Computed values

* Ti4PtNi3Si4 (Pm), ε_biax = +1.2% in the (001) plane: r²SCAN (remark: doubtful: the average over energy may be far from the value at the Fermi level itself, and can even change the other way) average DOS within approximately ±0.4 eV of the Fermi level 0.473 states/eV per atom
* WMoS2Se2 (P-6m2): r²SCAN hole conductivity effective mass (directional harmonic mean) 0.719 m_0
* Cu2MnGaTe4 (I-4), ε_biax = +1.6% in the (001) plane: GGA-PBEsol theoretical band gap Eg 0.00 eV
* silicon carbide (SiC) (P3m1), pressurized to 3 GPa: GGA-PBE electron effective mass m* 0.35 m_0; vs measured: SiC (phase not stated) at ambient pressure: electron mass = 0.6 m_e
* KLaZr2O6 (P4/mmm), fixed KLaTi2O6 cell: GGA-PBE lowest ω_opt(Γ) (< 0 if imaginary) -134.3 1/cm
* TiMoN2 (P63/mmc): DFT-LDA theoretical density 7.526 g/cm³, mean NN distance 2.127 Å, a-axis length 2.821 Å, lattice parameter c 11.00 Å
* TaTi3Si4 (Pmmm), at 3 GPa: r²SCAN a-axis length 3.558 Å, b-axis lattice constant 4.322 Å, lattice parameter c 7.536 Å, theoretical density 6.260 g/cm³, mean NN distance 2.584 Å, minimum first-shell coordination distance d_min of Ta 2.616 Å
* Fe3PtNi8 (Pmmm), ε_biax = +3% in the (001) plane: GGA-PBEsol maximum distance from Pt to its first-shell neighbors 2.581 Å, lattice strain Δd/d0 of the (001) planes -3.632 %